Simulation summary

Ba4Mn3PuO12 (C2/m) by r²SCAN+U => energy above hull 0.0 meV/atom, density 6.84 g/cm³, formation energy with spin-orbit coupling -2.795 eV/atom
ZrCuIn (P-62m) by r2SCAN => absorption of a small sphere in water (400 to 700 nm) 15 μm²/μm³, absorption of a small sphere in water (700 to 1350 nm) 4.6 μm²/μm³
Mo2Co3Si Laves phase by r2SCAN => unscreened plasma energy of free electrons 2.82 eV, lowest plasmon 23.73 eV, sunlight absorbed by an opaque piece 37 %, daylight through a 10 nm film 12 %, mean interband ε2 from 800 to 2500 nm 53
La2Pd3ZnSb4 (P-4m2) by r2SCAN => electrons per atom (filled shells, La 5d) 2.1, band centre from the Fermi level (filled shells, La 5d) -2.72 eV, electrons per atom (filled shells, La 4f) 0.2, band centre from the Fermi level (filled shells, La 4f) -1.71 eV, electrons per atom (filled shells, Pd 4d) 9.4, band centre from the Fermi level (filled shells, Pd 4d) -3.59 eV